orthorhombic ordered CuInSe<sub>1.75</sub>S<sub>0.25</sub> (Imm2) | hybrid DFT (HSE06) (remark: doubtful: it includes the strain energy of another functional's geometry) | energy of mixing from CuInS2 and CuInSe2 in the P-4m2 structure 3.152 meV/atom